Simulation summary

formula  symmetry  system  functional  integrated spin magnetization in the atom's Voronoi volume [electrons]
4H-SiC  P6$_{3}$mc, #186  Va$_\text{C}$-Va$_\text{Si}$ complex, 4H polytype, charge -3, spin 1/2, on the hexagonal site of C and the quasi-cubic site of Si, about Cs symmetry, nucleus: Si with 3 C at 1.87 to 1.90 Å, with the most spin  DD-PBE0 on HSE06 geometries  0.379